First-principles data

| formula | space group | method | result |
|---|---|---|---|
| Ge3Si2C | I-4m2 | DFT (PBEsol) | mean density of states in a window of roughly ±0.2 eV centred on EF 0.055 states/eV per atom; Hill shear modulus 64.18 GPa; Young's modulus (Voigt–Reuss–Hill average) 158.1 GPa; elastic stiffness constant C11 183.2 GPa; elastic stiffness constant C12 44.22 GPa; elastic stiffness constant C13 64.21 GPa |
| V2RuNiSn2 | I-42d | r2SCAN+rVV10 | average volume per atom 17.1 Å³/atom |
| K2PdS2 | Immm | WC | calculated smallest valence-to-conduction band gap at the same k-point 1.524 eV |
| MnFeIr2 | I-4m2, No. 119 | hybrid DFT (HSE06) | average volume per atom 13.9 Å³/atom |